Computed values

Task: estimate the r2SCAN result for tin-119 Mössbauer spectra of Ag₆Zn₅Sn in P2/m.
Answer: isomer shift against CaSnO3 or SnO2 (Sn) 2.02 mm/s, quadrupole splitting (Sn) 0.46 mm/s, field gradient Vzz (Sn) -5.48 ×10²¹ V/m² and field gradient's asymmetry (Sn) 0.24

Q: What does r2SCAN give for the 119Sn Mössbauer spectrum of Sc5Sn3P in P63/mcm?
A: The isomer shift against CaSnO3 or SnO2 (Sn) is 1.84 mm/s, the quadrupole splitting (Sn) is -1.14 mm/s, the field gradient Vzz (Sn) is 13.3 ×10²¹ V/m² and the field gradient's asymmetry (Sn) is 0.49.

Task: estimate the r2SCAN result for tin-119 Mössbauer spectra of YRh₂Sn in Fm-3m.
Answer: isomer shift against CaSnO3 or SnO2 (Sn) 1.46 mm/s and quadrupole splitting (Sn) 0.00 mm/s

Q: What does r2SCAN give for tin-119 Mössbauer spectra of CuSnSbO₆ in P4₂nm?
A: The isomer shift against CaSnO3 or SnO2 (Sn) is 0.07 mm/s, the quadrupole splitting (Sn) is 0.51 mm/s, the field gradient Vzz (Sn) is 5.38 ×10²¹ V/m² and the field gradient's asymmetry (Sn) is 0.98.

Task: estimate the r2SCAN result for tin-119 Mössbauer spectra of Pd₃Cu₂Sn in Cmmm.
Answer: isomer shift against CaSnO3 or SnO2 (Sn) 1.43 mm/s, quadrupole splitting (Sn) -0.17 mm/s, field gradient Vzz (Sn) 1.83 ×10²¹ V/m² and field gradient's asymmetry (Sn) 0.78

Q: What does r2SCAN give for tin-119 Mössbauer spectra of cubic UNi₂Sn?
A: The isomer shift against CaSnO3 or SnO2 (Sn) is 1.55 mm/s, the quadrupole splitting (Sn) is -0.16 mm/s, the field gradient Vzz (Sn) is 1.90 ×10²¹ V/m² and the field gradient's asymmetry (Sn) is 0.00.

Task: estimate the r2SCAN result for tin-119 Mössbauer spectra of YSc₂SnB in P4/mmm.
Answer: isomer shift against CaSnO3 or SnO2 (Sn) 1.69 mm/s, quadrupole splitting (Sn) -0.51 mm/s, field gradient Vzz (Sn) 6.18 ×10²¹ V/m² and field gradient's asymmetry (Sn) 0.00

Task: estimate the r²SCAN+rVV10 result for tin-119 Mössbauer spectra of SnGe₂Se₆ in C2/c.
Answer: isomer shift against CaSnO3 or SnO2 (Sn) 1.67 mm/s, quadrupole splitting (Sn) 0.36 mm/s, field gradient Vzz (Sn) -4.17 ×10²¹ V/m² and field gradient's asymmetry (Sn) 0.57

Task: estimate the r2SCAN result for tin-119 Mössbauer spectra of Au₈AlSn₂ in C2/m.
Answer: isomer shift against CaSnO3 or SnO2 (Sn) 2.27 mm/s, quadrupole splitting (Sn) -0.60 mm/s, field gradient Vzz (Sn) 7.17 ×10²¹ V/m² and field gradient's asymmetry (Sn) 0.23

Task: estimate the r2SCAN result for the 119Sn Mössbauer spectrum of SrSn(PO4)2 in P-3.
Answer: isomer shift against CaSnO3 or SnO2 (Sn) -0.19 mm/s, quadrupole splitting (Sn) 0.37 mm/s, field gradient Vzz (Sn) -4.47 ×10²¹ V/m² and field gradient's asymmetry (Sn) 0.00

Task: estimate the r²SCAN+rVV10 result for the 119Sn Mössbauer spectrum of TlPbSnBr5 in C2/c.
Answer: isomer shift against CaSnO3 or SnO2 (Sn) 3.89 mm/s, quadrupole splitting (Sn) 0.63 mm/s, field gradient Vzz (Sn) -7.42 ×10²¹ V/m² and field gradient's asymmetry (Sn) 0.44

Q: What does r2SCAN give for tin-119 Mössbauer spectra of Ca₂Pd₅Al₂Sn in P4/mbm?
A: The isomer shift against CaSnO3 or SnO2 (Sn) is 1.74 mm/s, the quadrupole splitting (Sn) is -0.64 mm/s, the field gradient Vzz (Sn) is 7.70 ×10²¹ V/m² and the field gradient's asymmetry (Sn) is 0.00.

Task: estimate the r2SCAN result for tin-119 Mössbauer spectra of Co₂Fe₃Sn(PO₄)₆ in P1.
Answer: isomer shift against CaSnO3 or SnO2 (Sn) -0.24 mm/s, quadrupole splitting (Sn) -0.14 mm/s, field gradient Vzz (Sn) 1.56 ×10²¹ V/m² and field gradient's asymmetry (Sn) 0.62

Q: What does r2SCAN give for tin-119 Mössbauer spectra of MnRuIrSn in F-43m?
A: The isomer shift against CaSnO3 or SnO2 (Sn) is 1.12 mm/s, the quadrupole splitting (Sn) is -0.08 mm/s, the field gradient Vzz (Sn) is 1.00 ×10²¹ V/m² and the field gradient's asymmetry (Sn) is 0.00.

Q: What does r²SCAN+rVV10 give for the 119Sn Mössbauer spectrum of SnSbTe4 in C2/m?
A: The isomer shift against CaSnO3 or SnO2 (Sn) is 2.38 mm/s, the quadrupole splitting (Sn) is -0.52 mm/s, the field gradient Vzz (Sn) is 6.22 ×10²¹ V/m² and the field gradient's asymmetry (Sn) is 0.12.

Q: What does r2SCAN give for the 119Sn Mössbauer spectrum of Cs2MnSn3O8 in R3m?
A: The isomer shift against CaSnO3 or SnO2 (Sn) is 0.30 mm/s, the quadrupole splitting (Sn) is -1.02 mm/s, the field gradient Vzz (Sn) is 12.3 ×10²¹ V/m² and the field gradient's asymmetry (Sn) is 0.02.